Computed values

According to r2SCAN+rVV10, the reaction SiHCl3(g) → SiHCl2* + Cl* (dissociative adsorption; SiHCl2 goes to the Ge atom and Cl to the Sn atom) at neighbouring atoms of two dimers in one row (bare Ge and bare Sn) on otherwise H-covered Ge(001)-2×1 (2.56 nm² cell) (remark: not checked against measurements) has an adsorption energy before reaction (negative if bound) of -0.50 eV and a reaction energy (from the separated reactants to the product) of -1.66 eV.
According to rev-vdW-DF2, CH<sub>3</sub>CHCHC(CH<sub>3</sub>)O* → CH<sub>3</sub>CCHC(CH<sub>3</sub>)O* + H* on the Al-terminated Ni<sub>2</sub>Al<sub>3</sub>(10-11) surface has a C-H distance in the transition state (breaking bond) of 1.89 Å, a magnitude of the transition state's imaginary frequency (rigid slab) of 752 cm-1, a net Bader charge on the adsorbate in the transition state of -3.28 e and a zero-point correction to the forward barrier of -0.25 eV.
According to RPBE//rev-vdW-DF2, cyclo[C(CH<sub>2</sub>)CCCHCH] on D0₂₃ ZrAl<sub>3</sub>(110) with Al termination (remark: the same calculation in rev-vdW-DF2 missed its lab check) has a formation energy (against CH4(g) and H2(g)) of 8.26 eV.
According to HSE06, a pair made of Si at the Al position and Mg at the Al position in wurtzite AlN (P6<sub>3</sub>mc) (charge +1, spin 1/2, about C1 symmetry, nucleus: Al with 4 N at 1.86 to 1.91 Å, 1.91 Å from the atom with the most spin) (remark: the isotropic part lacks core polarization) has an isotropic ²⁷Al hyperfine coupling a of -26.2 MHz and an axial ²⁷Al hyperfine coupling b (A∥ = a + 2b) of 1.02 MHz.
At the rev-vdW-DF2 level, the band of the bend of CH bonded to two C and Ru (mixed with the C-C stretch of CH bonded to two C and Ru; the highest in wavenumber of 7 such; one mode per cell) at the reacting site after the step aniline → NHPh* + H* (aniline dissociates at a bond to H) on pristine Ru(0001) (1.0 nm² per periodic cell) (remark: not checked against measurements; the product may have lower forms) shows an infrared intensity (per cell, field normal to the surface) of 0.3 km/mol.
According to r2SCAN molecular dynamics, the recoil ejection of SiF(OH) from the surface of α-quartz SiO<sub>2</sub>(0001) (9.7 geminal Si–OH per nm²) modified with HF at 0.7 nm⁻² (outward normal recoil of the entire SiF(OH) group, E = 18.82 eV (2 Si-O bonds to the substrate, Si depth 3.17 Å from the topmost atom), 1.44 nm² lateral cell, 0 K, 1 trajectory, ejected fragment = kicked atoms + ligands carried along − any that split off) (remark: may be off, as the trajectory didn't conserve energy well) has a rise of the departing fragment (at 138.2 fs) of 3.51 Å, a rise of the departing fragment (at 175.55 fs) of 4.01 Å, a rise of the departing fragment (at 218.84 fs) of 4.51 Å, a rise of the departing fragment (at 251.13 fs) of 5.02 Å and a rise of the departing fragment (at 281.71 fs) of 5.51 Å.
At the r2SCAN+rVV10 level, F/HfN(100) with 9.8 F atoms nm⁻² adsorbed on the originally clean surface (0.81 nm² slab cell) (remark: a rebuilt layer, which a real surface needn't reach; r2SCAN+rVV10's magnetism here may be an artefact) shows a mean Bader charge (added F bonded to 2 Hf) of -0.75 e and a mean F-Hf bond length (added F bonded to 2 Hf) of 2.087 Å.
At the HSE06 on r2SCAN geometries level, an In atom (neighbours O at 2.08, 2.08, 2.09, 2.20 and 2.28 Å; nearest metal Zn at 3.09 Å; 4.31 Å from the defect) at an O vacancy holding one H (charge 0; as H on metal; the missing O was bonded to 2 In and 2 Zn; nearest metals In at 2.0 Å, Zn at 2.2 Å, Zn at 2.2 Å, In at 2.2 Å and Ga at 2.7 Å) in a-InGaZnO<sub>4</sub> at a low density of 5.24 g/cm³ (remark: a learned potential made the glass; it may ionize in a larger cell; this form is never the stable one in HSE06) shows a net s spin on the atom (in its PAW sphere) of 0.004 electrons, a net p spin on the atom (in its PAW sphere) of 0.003 electrons and a net d spin on the atom (in its PAW sphere) of 0.001 electrons.
At the r²SCAN level, zirconium at the Σ5 (001) twist grain boundary in body-centered cubic molybdenum (1 solute atom per 0.99 nm²) (remark: not checked against measurements) shows a free-surface segregation energy from a substitutional site in bulk Mo (negative if bound) (solute left where the cleavage finds it) of -1.16 eV.
According to HSE06, Ga on Zr's site in monoclinic ZrO2 (P21/c) (charge 0, spin 1/2, about C1 symmetry, nucleus: O with 3 Zr at 2.03 to 2.18 Å, 2.93 Å from the atom with the most spin) (remark: a lower, rearranged state exists) has a principal ¹⁷O hyperfine value (smallest in size) of 0.17 MHz, a principal ¹⁷O hyperfine value (middle in size) of 0.47 MHz, a principal ¹⁷O hyperfine value (largest in size) of -12.8 MHz and a core-polarization part of the isotropic ¹⁷O hyperfine coupling of 3.58 MHz.
According to HSE06 at r2SCAN's lattice, a pair made of the F interstitial and P at the N position in wurtzite GaN (Cs geometry, charge q = +1) has a bond length F-P (at the defect) of 1.656 Å.
According to r2SCAN on HSE06 geometries, a pair made of Zn at the Al position and Ca at the Al position in α-Al<sub>2</sub>O<sub>3</sub> (R-3c) (charge -1, spin 1/2, about C1 symmetry, nucleus: O with 3 Al at 1.85 to 1.97 Å, with the most spin) (remark: in a test radical the isotropic part was over 25% off the all-electron value) has an isotropic ¹⁷O hyperfine coupling a of -83.5 MHz and an axial ¹⁷O hyperfine coupling b (A∥ = a + 2b) of -73.7 MHz.
At the r2SCAN with semicore states level, an O atom (bonded to 3 In and 1 Zn at 1.95 to 2.31 Å) in amorphous oxide of In and Zn in the atomic ratio 1:3 (melt-quench model no. 7, without defects) (remark: such values missed their lab check; a learned potential made the glass) shows a quadrupole coupling C_Q of ¹⁷O of 2.45 MHz.
According to r2SCAN+rVV10, the etch step (*N)2Si(OH)2 + H3PO4(g) → (*N)Si(OH)2(OPO(OH)2)···*NH (H3PO4 adding across the Si-N back bond; once the site has reacted with 1 H2O; the site also has a dative bond to *NH2) on β-Si<sub>3</sub>N<sub>4</sub>(0001) with 6.0 × 10^14 cm⁻² NH<sub>2</sub> and 6.0 × 10^14 cm⁻² NH (1.50 nm² slab cell) has a length of the new Si-O bond in the product of 1.91 Å and a length of the new N-H bond in the product of 1.04 Å.
According to HSE06 on r2SCAN geometries, an O atom (bonded to 2 Ga and 2 Zn; 3.42 Å from the defect) at interstitial H (charge +1; as a hydroxyl; nearest metals Zn at 2.3 Å, Ga at 2.5 Å, Ga at 2.6 Å, Zn at 2.7 Å and Ga at 3.1 Å) in non-crystalline In–Ga–Zn oxide with [In]:[Ga]:[Zn] = 1:3:6 (remark: such values missed their lab check; a learned potential made the glass) has a quadrupole coupling C_Q of ¹⁷O of -2.38 MHz.
At the HISS level, N-on-O substitution near the SiO<sub>2</sub>/polar GaN interfaces (1.3 Å into the amorphous SiO2 from interface 1, the Ga face, (0001), of GaN against SiO2, at a site bonded to 1 Ga + 1 Si, Fermi level at the VBM of GaN, against N2 molecules and O2 molecules) (remark: one site in one model; includes a wider rearrangement of the stack; not checked against measurements) shows a formation energy (charge +2) of 2.78 eV.
At the r2SCAN+rVV10 level, an N atom (bonded to H and 2 C) of intact adsorbed pyrrole on adsorbate-free Ge(100) with buckled Ge-Ge dimers in a p(2×2) arrangement (adsorbed at a surface density of 0.78 × 10¹⁴ per cm²) shows a bond length N-H of 1.02 Å, a shortest bond length N-C of 1.34 Å, a longest bond length N-C of 1.38 Å and a height above the adsorbate-free surface's top heavy atom of 1.6 Å.
According to PBEsol on HSE06 geometries, a pair made of Sr at the Hf position and Sr at the Hf position in ferroelectric orthorhombic HfO<sub>2</sub> (charge 0, spin 1, about C1 symmetry, nucleus: Hf with 7 O at 2.02 to 2.27 Å, 4.01 Å from the atom with the most spin) (remark: the electron may be partly the host's own; the isotropic part lacks core polarization) has an isotropic ¹⁷⁷Hf hyperfine coupling a of 9.59 MHz and an axial ¹⁷⁷Hf hyperfine coupling b (A∥ = a + 2b) of 3.39 MHz.
According to RPBE//rev-vdW-DF2, an adlayer of iPr-amd on Al/Cu-terminated η2-CuAl(001) (axes b < c < a) (1.48 nm² cell, iPr-amd: N,N'-diisopropylacetamidinate) (remark: not checked against measurements) has a mean formation energy per adsorbate (0.7 per nm², against CH4(g), NH3(g) and H2(g)) of 7.56 eV, a mean formation energy per adsorbate (1.4 per nm², against CH4(g), NH3(g) and H2(g)) of 7.66 eV and a mean formation energy per adsorbate (2.0 per nm², against CH4(g), NH3(g) and H2(g)) of 8.75 eV.
At the r²SCAN level, N trapped at a vacancy of Ti in RuTi (Pm-3m) (N next to 1 Ru and 4 Ti, one Ru atom moved from its own site to a site of Ti) shows a vibrational energy ħω of N in the fixed host (lowest of three modes) of 66 meV, a vibrational energy ħω of N in the fixed host (middle of three modes) of 70 meV and a vibrational energy ħω of N in the fixed host (highest of three modes) of 72 meV.
According to LAK on r2SCAN+rVV10 geometries, HfS2 (P-3m1) with V on 4.17% of the Hf sites (6.2×10²⁰ cm⁻³) (bulk layered crystal, periodic array of neutral dopants, at the undoped r2SCAN+rVV10 lattice, no spin-orbit coupling) (remark: not checked against measurements) has a computed mean energy of the second-lowest majority-spin V d level in the gap (above the valence band edge) of 0.82 eV, a computed bottom of the second-lowest majority-spin V d level in the gap (above the valence band edge) of 0.78 eV, a computed top of the second-lowest majority-spin V d level in the gap (above the valence band edge) of 0.83 eV, a filling of the second-lowest majority-spin V d level in the gap of 0.0 % and a share on V of the second-lowest majority-spin V d level in the gap of 80 %.
According to DD-PBE0 on HSE06 geometries, Mn at the Ti position in anatase (TiO<sub>2</sub>) (charge state -2, S = 5/2, approximately D<sub>2d</sub> symmetry) has a net spin on all the Mn atoms of 4.47 electrons, a net spin on all the O atoms of 0.27 electrons and a net spin on all the Ti atoms of 0.26 electrons.
According to r2SCAN+rVV10, Ho-doped antipolar orthorhombic Pbca ZrO<sub>2</sub> with 12.5% Ho on the cation sites and 3.12% charge-compensating O vacancies on the O sites (0 GPa, Zr<sub>28</sub>Ho<sub>4</sub>O<sub>62</sub> quasirandom supercell, single configuration) has an effective coordination number of Ho of 6.8, a mean bond length of Ho of 2.289 Å, an effective coordination number of Zr of 6.6, a mean bond length of Zr of 2.141 Å, an effective coordination number of O of 3.4 and a mean bond length of O of 2.153 Å.
According to r²SCAN, the rhombohedral Bi (10-11) surface (R-3m) (A7 structure, 18.7 Å slab, stepped termination in a 9.06 × 9.80 Å surface cell at 62°, on one of the two slab faces, Bi atom 0.19 Å below the outermost atom) (remark: may depend on the slab's thickness) has a Bader charge of -0.04 e and a shortest Bi-Bi distance of 3.049 Å.